Calculated properties

Calculations on aniline adsorbed on OCH3-terminated α-cristobalite SiO2(101) (4.9 OCH3/nm²) (1.63 nm² supercell) with r2SCAN+rVV10 yield a shortest distance from the molecule's H to the surface's O of 1.98 Å and a net Bader charge of the adsorbed molecule of 0.00 e.